Computed values

| Crystal | Space group | Case | lab value | Theory | Result |
|---|---|---|---|---|---|
| cubic LiRhIn2 | #225 | - | - | PBEsol | density 8.497 g/cm3; avg. NN distance rNN 2.783 Å; a-axis lattice constant 6.426 Å; mean bond length between the In site and its 8 nearest neighbours 2.783 Å |
| Mg2Si | Fm-3m | -1.5% uniaxial strain along [001] | unstrained Mg2Si (antifluorite, Fm-3m): density = 2 g/cm³ | PBEsol | density 2.034 g/cm3; avg. NN distance rNN 2.730 Å; shortest Si–neighbor distance in the first coordination shell 2.730 Å; longest center-to-vertex distance in the Si coordination polyhedron 2.730 Å; avg. transverse strain εT 0.264 % |
| Li | Fm-3m | - | density = 0.5445 g/cm³ (ccp, 78 K), a = 4.41 Å (fcc (A1), 79 K, formed by deformation at 80 K) | PBEsol | density 0.570 g/cm3; avg. NN distance rNN 3.058 Å; a-axis lattice constant 4.324 Å; mean bond length between the Li site and its 12 nearest neighbours 3.058 Å |
| trigonal BAlPSb | #156 | - | - | PBEsol | density 4.090 g/cm3; avg. NN distance rNN 2.155 Å; a-axis lattice constant 3.752 Å; c-axis lattice parameter 6.343 Å; mean bond length between the B site and its 4 nearest neighbours 2.227 Å |